Computed values

Task: estimate the r2SCAN result for CoPdGe (space group Cmcm, #63).
Answer: formation energy per atom -0.20 eV per atom

Experimentally, BaC2 (I4/mmm) has a formation enthalpy of -0.259 eV/atom (298.15 K).
Q: What does r2SCAN give for barium dicarbide (space group R-3m, #166)?
A: The formation energy per atom is -0.03 eV per atom.